When Ca4LaB3O10 in No. 8 (at 10 GPa) is calculated with RS-DDH, the theoretical E_gap is 7.86 eV.
When CsNaS2 in Imm2 is calculated with rMS-RPBEl, the volume is 43.0 Å^3/atom.
When BaPdPbSi2 in No. 107 is calculated with optB88-vdW, the E_form is -0.32 eV atom⁻¹.
We ran PET-OMat-S (machine-learned potential) on Y3Zn2Ga in No. 164 and found that its frequency of the lowest Γ-point optical mode (negative values denote imaginary frequencies) is 84.99 1/cm.